[HSE06] Bi4SeS2 [R-3m]: calculated Eg = 0.00 eV
[r2SCAN] Li6PaO6 (lithium protactinium oxide) [R-3m]: calculated Eg = 0.00 eV
[HSE06] FeSe4O10 [Pnc2]: calculated Eg = 0.54 eV
[HSE06] CuN2F2 [C2/m]: calculated Eg = 4.94 eV
[r²SCAN+rVV10] BaMgAs2 [I4/mmm]: calculated Eg = 0.00 eV
[HSE06] BaDy2MnO5 [Pnma] (remark: 4f levels left out): calculated Eg = 2.88 eV
[r2SCAN] Na2SrInF8 (sodium strontium indium fluoride) [Pmmm]: calculated Eg = 0.00 eV
[HSE06] CsBBr3 [Pnnm]: calculated Eg = 5.32 eV
[HSE06] plutonium monosulfide [R-3m]: calculated Eg = 0.00 eV; vs measured: PuS (Fm-3m): band gap 0.24 eV
[HSE06] CaFeV(P2O7)2 [P1]: calculated Eg = 1.14 eV
[HSE06] ZrRuRhAl [F-43m]: calculated Eg = 0.23 eV
[HSE06] pyrite-type CdSe2 [Pa-3]: calculated Eg = 1.50 eV
[r2SCAN] HfZr5P6 (hafnium zirconium phosphide) [C2/m]: calculated Eg = 0.00 eV
[r²SCAN+rVV10] Ba2GaBiSb (barium gallium bismuth antimonide) [Pmmn]: calculated Eg = 0.00 eV
[HSE06] hydrogen [Pa-3]: calculated Eg = 10.97 eV; vs measured: H2 (solid, P63/mmc): optical gap 11.1 eV (solid hydrogen, absorption edge, approximate)
[HSE06] CsGdPo2 [R-3m]: calculated Eg = 1.65 eV
[HSE06] Na4Pa3UN8 [R-3m]: calculated Eg = 3.13 eV
[r2SCAN] Y5Zn2Ga intermetallic [I4/mcm]: calculated Eg = 0.00 eV
[r²SCAN+rVV10] Rb2TmYTe4 (rubidium thulium yttrium telluride) [P2/m] (remark: 4f levels left out): calculated Eg = 1.61 eV
[r2SCAN] Ca6InN5 [P63/mcm]: calculated Eg = 0.97 eV
[HSE06] ScAsTe [Pnma]: calculated Eg = 0.51 eV
[HSE06] Ni3O4 (nickel oxide) [Cmmm]: calculated Eg = 2.25 eV
[HSE06] FrInSe (francium indium selenide) [Cmcm]: calculated Eg = 0.00 eV
[HSE06] Cd2As3I [C2/c]: calculated Eg = 1.44 eV